{"formula": "Na3H2F", "sg": "C2/c", "xc": "r2SCAN", "H 1s electron count per atom (filled states)": 1.6, "H 1s-band center vs. VBM (occupied states) [eV]": -0.79, "F 2p electron count per atom (filled states)": 5.8, "F 2p-band center vs. VBM (occupied states) [eV]": -3.77}